At the r2SCAN meta-GGA level, discandium carbide (Sc2C) (space group P-3m1, No. 164) shows a largest atomic moment of 0.10 μB, a magnetisation of 0.00 T, a size of the spin polarisation at Fermi level of 0.00 % and a lead of parallel spins over the best other order of -26 meV per magnetic atom. According to r2SCAN meta-GGA, K3Fe2Sc(SeO3)6 (space group P-31m, No. 162) has a largest atomic moment of 3.96 μB, a magnetisation of 0.00 T and a lead of parallel spins over the best other order of -19 meV per magnetic atom. According to r2SCAN+U, Bi3Fe2GaO9 (space group Cc, No. 9) has a largest atomic moment of 3.90 μB, a magnetisation of 0.00 T and a lead of parallel spins over the best other order of -182 meV per magnetic atom. According to r2SCAN+U, ordered SrLaTa0.5Nb0.5VO6 (space group Pc, No. 7) has a largest atomic moment of 2.07 μB, a magnetisation of 0.00 T and a lead of parallel spins over the best other order of -31 meV per magnetic atom. At the r2SCAN meta-GGA level, MnRuSn (space group Cmcm) shows a largest atomic moment of 3.83 μB, a magnetisation of 0.00 T, a size of the spin polarisation at Fermi level of 0.00 % and a lead of parallel spins over the best other order of -53 meV per magnetic atom. According to r2SCAN meta-GGA, Sc6IrO12 (space group R-3, No. 148) has a largest atomic moment of 1.18 μB, a magnetisation of 0.00 T and a lead of parallel spins over the best other order of -4 meV per magnetic atom. According to r2SCAN meta-GGA, Fe5Co3 (space group Im-3m, No. 229) has a largest atomic moment of 2.96 μB, a magnetisation of 2.43 T, a size of the spin polarisation at Fermi level of 9 % and a lead of parallel spins over the best other order of 219 meV per magnetic atom. At the r2SCAN meta-GGA level, ZrCo3Ge2 (space group C2/m) shows a largest atomic moment of 1.36 μB, a magnetisation of 0.00 T and a size of the spin polarisation at Fermi level of 0.00 %. According to HSE06 hybrid DFT, Mg2Mn3O8 (space group R-3m, No. 166) (remark: the magnetic order is undecided) has a largest atomic moment of 2.62 μB and a magnetisation of 0.80 T. At the r2SCAN meta-GGA level, CaNi2O4 (space group Pnma) shows a largest atomic moment of 1.05 μB, a magnetisation of 0.34 T, a size of the spin polarisation at Fermi level of 100 % and a lead of parallel spins over the best other order of 15 meV per magnetic atom. According to r2SCAN+U+rVV10, Ni6GeO8 (space group Fm-3m) has a largest atomic moment of 1.66 μB, a magnetisation of 0.00 T and a lead of parallel spins over the best other order of -102 meV per magnetic atom. According to r2SCAN meta-GGA, Li11O6 (space group P63/mmc) (remark: the magnetic order is undecided) has a largest atomic moment of 0.43 μB, a magnetisation of 0.08 T and a lead of parallel spins over the best other order of 0.0 meV per magnetic atom.